## step H2O* → OH* + H* on hfac-precovered Ru(0001) (1.3 hfac/nm²), 1.59 nm² cell, hfac: hexafluoroacetylacetonate
r2SCAN+rVV10//rev-vdW-DF2 results
remark: the same calculation in rev-vdW-DF2 missed its lab check on clean surfaces' barriers; the barrier may be too high, as the path starts above the reactants' lowest state
forward activation barrier from the adsorbed reactant: 1.44 eV
reverse barrier referenced to the products adsorbed separately: 1.58 eV

## Ag [Fm-3m, #225], Be diffusion by exchange with a vacancy, replacing silver, with a silver-site vacancy as its partner
RPBE on r2SCAN geometries results
remark: the same calculation in r2SCAN missed its lab check on differences between solutes
E_a for diffusion, equilibrium c_v: 0.87 eV
Q at fixed vacancy concentration: 0.23 eV